Computed values

DFT (r2SCAN) gives BaSr₅SO₃Te₂ [Cm, #8] a harmonic mean of the directional hole effective masses of 0.458 m0.